Computed values

metal-ferroelectric-metal stack of (001)-oriented P4mm PbTiO₃ and Pt(001) electrodes at zero bias, 25 cation planes thick, ending in TiO2, fcc Pt strained to fit the film, abrupt single-domain model, planes counted from the interface that the polarization points away from; r2SCAN+rVV10 (remark: not checked against measurements); out-of-plane polar cation-anion offset in cation plane 7 0.33 Å; out-of-plane polar cation-anion offset in cation plane 8 0.45 Å; out-of-plane polar cation-anion offset in cation plane 9 0.33 Å; out-of-plane polar cation-anion offset in cation plane 10 0.45 Å; out-of-plane polar cation-anion offset in cation plane 11 0.33 Å; out-of-plane polar cation-anion offset in cation plane 12 0.45 Å